Simulation summary

PtFeNi6 (Fm-3m), +1.5% biaxial strain in the (001) plane; DFT (PBEsol); density of electronic states g(E) within roughly 0.2 eV on either side of the Fermi level: 1.159 states/eV per atom; spin polarisation in the vicinity of the Fermi level: -68.47 %; maximum local spin moment: 2.977 Bohr magnetons; strain energy per atom: 4.061 meV/atom; avg. in-plane stress (+ = tension): 3.832 GPa